PdU2S4 [Fdd2, no. 43] by r²SCAN => sizes of spin moments (with spin-orbit coupling, U) 1.82 μB, net spin moment (with spin-orbit coupling) 3.79 μB per formula unit
K2AuPuO6 [I4/mmm, no. 139] by r²SCAN => sizes of spin moments (with spin-orbit coupling, Pu) 0.92 μB
NiPu2ZrS5 [Cmc21, no. 36] by r²SCAN => sizes of spin moments (with spin-orbit coupling, Ni) 0.20 μB, sizes of spin moments (with spin-orbit coupling, Pu) 4.57 μB
RbOsF6 [R-3m, no. 166] by r²SCAN => sizes of spin moments (with spin-orbit coupling, Os) 1.37 μB
AgW2O2Br6 [Cm, no. 8] by r²SCAN+U+rVV10 => sizes of spin moments (with spin-orbit coupling, W) 0.66 μB, sizes of spin moments (with spin-orbit coupling, O) 0.13 μB
Fe2NiPt [P4/mmm] by r²SCAN => sizes of spin moments (with spin-orbit coupling, Fe) 3.12 μB, sizes of spin moments (with spin-orbit coupling, Ni) 0.81 μB, sizes of spin moments (with spin-orbit coupling, Pt) 0.37 μB, net spin moment (with spin-orbit coupling) 7.10 μB per formula unit
NpPu2As2N2 [C2/m, no. 12] by r²SCAN => sizes of spin moments (with spin-orbit coupling, Np) 1.59 μB, sizes of spin moments (with spin-orbit coupling, Pu) 3.98 μB, sizes of spin moments (with spin-orbit coupling, As) 0.17 μB, sizes of spin moments (with spin-orbit coupling, N) 0.16 μB, net spin moment (with spin-orbit coupling) 10.58 μB per formula unit
K2LiEuI6 [Fm-3m, no. 225] by r²SCAN+rVV10 => sizes of spin moments (with spin-orbit coupling, Eu) 6.44 μB, net spin moment (with spin-orbit coupling) 6.15 μB per formula unit